r2SCAN+rVV10 run on a-SiO2 (4.1 OH/nm²), reaction O-H* + MoCl5 → O-MoCl4* + HCl at a full inhibitor layer of octylphosphonic acid (bound by OctPO3H2 + OH* → PC8H18O3* + H2O; 4.1 per nm²), less one molecule per cell,, cell footprint 1.45 nm² (remark: an unconfirmed saddle; one patch of a glass that a learned potential made; the reference layer relaxed to a lower form; the slab has a lower form) finished: transition-state H–Cl distance (reacting atoms) = 1.46 Å, transition-state Mo–O distance (reacting atoms) = 2.09 Å, transition-state O–H distance (reacting atoms) = 1.29 Å, transition-state Mo–Cl distance (reacting atoms) = 3.10 Å
r2SCAN+rVV10 run on a-Al2O3 (7.2 OH/nm²), reaction O-H* + MoO2Cl2 → O-MoO2Cl* + HCl at a full inhibitor layer of butylsilane (bound by SiH3(nBu) + H* → SiC4H11* + H2; 2.7 per nm²), cell footprint 1.11 nm² (remark: one patch of a glass that a learned potential made; the slab has a lower form) finished: transition-state H–Cl distance (reacting atoms) = 1.50 Å, transition-state Mo–O distance (reacting atoms) = 2.26 Å, transition-state O–H distance (reacting atoms) = 1.28 Å, transition-state Mo–Cl distance (reacting atoms) = 2.96 Å
r2SCAN+rVV10 run on a-MoO3 with 4.1 OH/nm² (Mo native oxide model), reaction O-H* + MoO2Cl2 → O-MoO2Cl* + HCl at a full inhibitor layer of bis(dimethylamino)dimethylsilane (bound by SiMe2(NMe2)2 + H* → SiC4H12N* + C2H7N; 2.0 per nm²), less one molecule per cell,, cell footprint 1.46 nm² (remark: one patch of a glass that a learned potential made) finished: transition-state H–Cl distance (reacting atoms) = 1.44 Å, transition-state Mo–O distance (reacting atoms) = 1.93 Å, transition-state O–H distance (reacting atoms) = 1.34 Å, transition-state Mo–Cl distance (reacting atoms) = 2.84 Å
r2SCAN+rVV10 run on a-WO3 with 4.1 OH/nm² (W native oxide model), reaction O-H* + MoCl5 → O-MoCl4* + HCl at a full inhibitor layer of acetic acid (bound by AcOH + OH* → C2H3O2* + H2O; 3.4 per nm²), less one molecule per cell,, cell footprint 1.46 nm² (remark: an unconfirmed saddle; may be too low, as electrons probably enter the slab's coarsely sampled conduction band; one patch of a glass that a learned potential made) finished: transition-state H–Cl distance (reacting atoms) = 1.32 Å, transition-state Mo–O distance (reacting atoms) = 2.01 Å, transition-state O–H distance (reacting atoms) = 1.76 Å, transition-state Mo–Cl distance (reacting atoms) = 2.71 Å
r2SCAN+rVV10 run on hydroxylated rutile SnO2(110), with 4.7 terminal OH and 4.7 bridging OH per nm², reaction O-H* + MoCl5 → O-MoCl4* + HCl at a full inhibitor layer of (dimethylamino)trimethylsilane (bound by SiMe3(NMe2) + H* → SiC3H9* + C2H7N; 2.3 per nm²), less one molecule per cell,, 1.29 nm² cell (remark: sensitive to the slab's thickness) finished: transition-state H–Cl distance (reacting atoms) = 1.52 Å, transition-state Mo–O distance (reacting atoms) = 1.87 Å, transition-state O–H distance (reacting atoms) = 1.26 Å, transition-state Mo–Cl distance (reacting atoms) = 2.66 Å
r2SCAN+rVV10 run on a-HfO2 (6.7 OH/nm²), reaction O-H* + HfCl4 → O-HfCl3* + HCl at a full inhibitor layer of benzotriazole (bound by benzotriazole + OH* → C6H4N3* + H2O; 4.2 per nm²), less one molecule per cell,, cell footprint 1.19 nm² (remark: an unconfirmed saddle; one patch of a glass that a learned potential made) finished: transition-state H–Cl distance (reacting atoms) = 1.37 Å, transition-state Hf–O distance (reacting atoms) = 1.97 Å, transition-state O–H distance (reacting atoms) = 1.55 Å, transition-state Hf–Cl distance (reacting atoms) = 2.68 Å
r2SCAN+rVV10 run on wz-CoO(0001) with 5.7 bridging OH nm⁻², as a model of the native oxide on cobalt, reaction O-H* + MoO2Cl2 → O-MoO2Cl* + HCl at a full inhibitor layer of 3-hexyne (bound by hexyne + H* → C6H11*; 2.8 per nm²), cell footprint 1.40 nm² (remark: an unconfirmed saddle) finished: transition-state H–Cl distance (reacting atoms) = 2.73 Å, transition-state Mo–O distance (reacting atoms) = 2.58 Å, transition-state O–H distance (reacting atoms) = 0.97 Å, transition-state Mo–Cl distance (reacting atoms) = 2.39 Å